When a surface Co atom (bonded to H and 9 Co, and to Si of the adsorbate; 0.1 Å above the adsorbate-free surface's top heavy atom; one of 4 alike) beside reacted Si2H6 (split into H4Si2 (on Co) and 2 × H (on Co)) on bare Co(0001) slab (adsorbed at a surface density of 1.19 × 10¹⁴ per cm²) is calculated with r2SCAN ΔSCF on r2SCAN+rVV10 geometries (remark: its lab check passed, but had no case like this; its calibration, in a metal, may not carry over; other products may be lower; about the mean of a spin-split line), the Co 2p3/2 core-level binding energy (CLBE, Fermi-level reference, aligned to one measured peak) is 778.40 eV.